NiAs-type titanium monosulfide; DFT-PBEsol; density of states within about 0.4 eV of the Fermi level: 0.557 states/eV per atom
Bi<sub>2</sub>Sb<sub>2</sub>Se<sub>3</sub>Te<sub>3</sub> (R3m), uniaxial [11-20] strain of -1%; PET-OMAD-S+D3(BJ) (machine-learned potential); energy relative to the unstrained cell: 0.386 meV/atom; uniaxial stress, positive in tension: -0.422 GPa